When the 12 Ga atoms in non-crystalline Ga-Zn oxide of metal composition Ga:Zn = 1:5 (pristine structure from quench run 4) is calculated with r2SCAN (remark: such values missed their lab check; a learned potential made the glass), the mean size of the quadrupole coupling C_Q of ⁷¹Ga (over all) is 15.1 MHz.